First-principles data

RPBE ΔSCF on r2SCAN+rVV10 geometries gives a surface Mo atom (bonded to O and 10 Mo, and to F of the adsorbate; 1.1 Å below the adsorbate-free surface's top heavy atom; one of 3 alike) beside intact adsorbed hexafluorobutadiene on Mo(110)-(2×1) with 0.5 ML of O in threefold hollow sites (adsorbed at a surface density of 0.89 × 10¹⁴ per cm²) (remark: its lab check passed, but had no case like this; a bond of the surface opens) a core-level Mo 3d5/2 binding energy (from the Fermi level, calibrated to one measured line) of 228.10 eV and a core-level Mo 3d5/2 binding-energy shift (relative to the substrate's own line) of 0.20 eV.